DFT results

## Zr$_3$MgN [Pmmm], [100] axis strained by -3.6%, remaining dimensions unchanged
r2SCAN meta-GGA results
minimum optical phonon frequency ω$_{min}$ at the Γ point (imaginary modes negative): 127.8 cm⁻¹

## Ni3Cu [I4/mmm]
r2SCAN meta-GGA results
minimum optical phonon frequency ω$_{min}$ at the Γ point (imaginary modes negative): 204.4 cm⁻¹

## TiLi$_4$S$_4$ [I$\bar{4}$2m]
PBEsol+SOC results
minimum optical phonon frequency ω$_{min}$ at the Γ point (imaginary modes negative): 110.7 cm⁻¹

## InGa3P2Sb2 [P3m1], -1.5% biaxial strain in the (0001) plane
r2SCAN meta-GGA results
minimum optical phonon frequency ω$_{min}$ at the Γ point (imaginary modes negative): 39.47 cm⁻¹

## FeNb$_2$ [P$\bar{3}$m1]
HSE06 hybrid DFT results
remark: doubtful: a missing or small moment may come from starting with too little spin, or none
minimum optical phonon frequency ω$_{min}$ at the Γ point (imaginary modes negative): 185.5 cm⁻¹

## AgCsC$_2$ [P4/mmm]
PET-OMat-S (machine-learned potential) results
minimum optical phonon frequency ω$_{min}$ at the Γ point (imaginary modes negative): 25.86 cm⁻¹

## RhVZr$_2$ [P4/mmm]
PET-OMat-S (machine-learned potential) results
minimum optical phonon frequency ω$_{min}$ at the Γ point (imaginary modes negative): 97.73 cm⁻¹

## C15 Ru$_2$La
r2SCAN meta-GGA results
minimum optical phonon frequency ω$_{min}$ at the Γ point (imaginary modes negative): -71.10 cm⁻¹